Simulation summary

r2SCAN+rVV10 with HSE06 band edges gives P63mc ZnO(10-10) on Fm-3m Cs2GeF6(111) a band offset VBM(film) − VBM(substrate) of 4.35 eV and a band offset CBM(film) − CBM(substrate) of -1.92 eV.

r2SCAN+rVV10 with HSE06 band edges predicts that P63/m Sr3GaN3(0001) on Fm-3m CeO2(111) has a band offset VBM(film) − VBM(substrate) of 2.01 eV and a band offset CBM(film) − CBM(substrate) of -0.0485 eV.